TaNbCSe2 (space group P3m1); r2SCAN+rVV10; D(EF) with spin-orbit interaction: 0.18 per eV per atom